Calculated properties

DFT (r2SCAN) predicts that Sn5GeS2Se2Te2 (#8) has a volume of 28 Å³/atom.
DFT (PBEsol) predicts that ScZr3N4 (#221) has a phonon-limited resistivity at 300 K of 11 μΩ cm.
hybrid DFT (HSE06) gives Pb6SSe5 (C2/m) a calculated smallest direct gap of 0.806 eV.
SevenNet-0 (machine-learned potential) predicts that Hg2Be4S3Se3 (#156) has an elastic constant C44 of 22.96 GPa, a Poisson's ratio (Hill average) of 0.314, a longitudinal speed of sound in a polycrystal of 4.180 km/s, a transverse speed of sound in a polycrystal of 2.176 km/s and an elastic Debye temperature of 267.3 K.
DFT (LDA) predicts that wurtzite AlP (P63mc) (+1.6% biaxial strain in the (0001) plane, other dimensions held) has a calculated band gap of 1.9 eV. When unstrained AlP (phase not stated) is measured, the band gap is 2.45 eV (approximate).
DFT (r2SCAN) predicts that Ag2In2Se3Te (#5) has an energy of formation of -0.5 eV/atom.
HISS gives Rb2ZrCl2Br4 (#12) a calculated smallest direct gap of 4.552 eV.
r2SCAN+D3(BJ) gives Pd2Zn3 (R-3m) a volume of 14 Å³/atom.
DFT (r2SCAN) gives BeSnAs2 (#122) (fixed BeSnP2 cell) a mean distance to the nearest neighbour of 2.269 Å and a mean distance from the As site to its 2 nearest neighbours of 2.178 Å.
optB88-vdW predicts that Ti3S5Se (#146) has an energy of formation of -1.5 eV/atom.
r2SCAN+rVV10 predicts that SnSb2Te4 (R-3m) (-0.5% uniaxial strain along [1-100]) has an energy relative to the unstrained cell of 0.153 meV/atom and a uniaxial stress, positive in tension of -0.272 GPa.
PET-OMat-S (machine-learned potential) predicts that Cd2OTe (#122) (ε_biax = +3% in the (001) plane, all other strains zero) has an energy relative to the unstrained cell of 15.13 meV/atom and a mean in-plane stress, positive in tension of 3.042 GPa.
SevenNet-0 (machine-learned potential) predicts that Sc2ZnGeO6 (#148) has a bulk modulus of 139 GPa.
DFT (r2SCAN) gives KNaTiF6 (#149) (under biaxial strain of +3% in the (10-10) plane) a volume of 17 Å³/atom.
hybrid DFT (HSE06) gives TaRu5 (#38) a calculated band gap of 0.0 eV.
r2SCAN+D3(BJ) gives Bi2Sb2SeTe5 (C2/m) a density of 6.927 g/cm³, a mean distance to the nearest neighbour of 3.021 Å, a lattice constant a of 20.84 Å, a lattice constant b of 4.292 Å, a lattice constant c of 7.439 Å and a β of the conventional cell of 96.64 °.
r2SCAN+SOC gives HfTiSi (I4/mmm) a volume of 17 Å³/atom.
SOGGA11 predicts that CuPdAs (#129) (remark: doubtful: the cell is unstable against strain in DFT) has an elastic constant C11 of 153.3 GPa, an elastic constant C12 of 124.7 GPa, an elastic constant C13 of 103.5 GPa, an elastic constant C33 of 203.6 GPa and an elastic constant C44 of -22.18 GPa.
MACE-MPA-0 (machine-learned potential) predicts that CuGaCl4 (#82) (remark: doubtful: it relaxed to a cell whose proportions differ from the given one's by over 8%) has an elastic constant C44 of 6.15 GPa, a Poisson's ratio (Hill average) of 0.219, a longitudinal speed of sound in a polycrystal of 2.237 km/s, a transverse speed of sound in a polycrystal of 1.341 km/s and an elastic Debye temperature of 143.4 K.
hybrid DFT (HSE06) predicts that Y3NbO7 (#63) has a bulk modulus of 150 GPa.
LDA (VWN) predicts that Ti3GaN2 (#194) has a density of states within about 0.4 eV of the Fermi level of 0.493 states/eV per atom.
rigid-ion Morse (force field) predicts that Mg2ZnO3 (I4/mmm) (-1.6% uniaxial strain along [001]) has a volume of 9 Å³/atom.
HISS+SOC predicts that BaRh2GeAs (#107) (under biaxial strain of +3% in the (001) plane) has a density of states within about 0.2 eV of the Fermi level of 0.374 states/eV per atom, an energy relative to the unstrained cell of 19.35 meV/atom and a mean in-plane stress, positive in tension of 4.619 GPa.
DFT (r2SCAN) gives strontium hafnate (#63) (under biaxial strain of +2% in the (001) plane) (remark: without LO-TO splitting) a top optical phonon of 806 cm-1.